First-principles data

[DFT-LDA] FeGe2SeTe2 (P3m1) (remark: not the ground state): net magnetization = 0.33 μ_B/atom
[PBE+U] Au5RuGd3 (R-3): net magnetization = 2.37 μ_B/atom
[optB88-vdW] PtFe2Ru (P4/mmm), (001) plane strained biaxially by +0.5%: net magnetization = 0.00 μ_B/atom
[PBE+U] Tl2Co2Si2O7 (Ama2): net magnetization = 0.00 μ_B/atom
[DFT-LDA] CuGaO2 (copper gallium oxide) (Cmmm), initial structure: Cmmm, form 1: net magnetization = 0.00 μ_B/atom
[DFT-LDA] Mn2La2O3Se2 (I4/mmm), under uniaxial strain of -3% in the [100] direction: net magnetization = 0.00 μ_B/atom
[GGA-PBE] PtTiTe4 (P2/m), at a pressure of 6 GPa: net magnetization = 0.00 μ_B/atom
[GGA-PBE] Fe2PtPd9 (P4/mmm): net magnetization = 0.79 μ_B/atom
[AM05] Mn2OS (P-6m2), at 10 GPa: net magnetization = 1.16 μ_B/atom
[GGA-PBEsol] Mg2CuO3 (P-3m1): net magnetization = 0.17 μ_B/atom
[DFT-LDA] TaRuBa2O6 (P4/mmm): net magnetization = 0.06 μ_B/atom
[revTPSS] Co2RuNi (Cmmm): net magnetization = 0.94 μ_B/atom
[GGA-PBE] SnFeLa2O6 (Fm-3m), at a pressure of 10 GPa: net magnetization = 0.40 μ_B/atom
[WC] BiInAu2Co (P3m1): net magnetization = 0.35 μ_B/atom
[GGA-PBEsol] Li2Cr3TeO8 (R-3m), +0.75% biaxial strain in the (10-10) plane: net magnetization = 0.57 μ_B/atom
[HSE] MnCl2 (manganese chloride) (C2/m), applied [100]–[010] shear of +2.25%: net magnetization = 0.00 μ_B/atom
[DFT-LDA] Cr3AuZn2 (P-3m1): net magnetization = 1.56 μ_B/atom
[GGA-PBEsol] VTaN2 (P4/mmm): net magnetization = 0.17 μ_B/atom
[GGA-PBEsol] Al2Au2Pr (P4/nmm), (110) in-plane biaxial strain of +1.5%, no out-of-plane cell relaxation (remark: doubtful: the run may have ended in a false, metastable or unconverged electronic or spin state): net magnetization = 0.48 μ_B/atom
[rSCAN] HFeO2 (Pmn21): net magnetization = 0.25 μ_B/atom
[r²SCAN] Co3Fe13 (P4/mmm): net magnetization = 2.49 μ_B/atom
[GGA-PBE] Mn6LuGe6 (P6/mmm): net magnetization = 0.00 μ_B/atom
[GGA-PBEsol] CuBaF2Cl2 (R-3m): net magnetization = 0.17 μ_B/atom
[GGA-PBE] Ru6GeSi (P4/mmm): net magnetization = 0.15 μ_B/atom